First-principles data

According to r2SCAN-L, a lead-on-magnesium substitution (13-fold site) in Pt3Hf2Mg2 in R3m (1 in every 8 substituted) has a DOS within ~0.4 eV of E_F of 0.424 states/eV per atom.

According to EV93, Mg substituting for Cu in Sr2Cu2CoO2Se2 in I4/mmm (1 in 8) has a DOS within ~0.4 eV of E_F of 0.283 states/eV per atom, a spin polarization near E_F of -79.64 %, a net spin magnetization integrated over the cell of 8.034 μB and a maximum atom-resolved spin moment of 2.007 μB.

At the PBEsol level, a silicon-on-arsenic substitution (next to 1 As) in ordered In0.5Al0.5As in Amm2 (1 in every 18 substituted) shows a unit-cell edge length a of 15.70 Å, a lattice constant b of 5.335 Å, a c of 5.833 Å, an average nearest-neighbor distance at the doped site of 2.454 Å and a volume change per atom of -0.721 %.

At the SevenNet-0+D3(BJ) (machine-learned potential) level, the (001) surface of ZrSnO4 in C2/c (7.6 Å film) shows an E_surf of 1.36 J/m^2.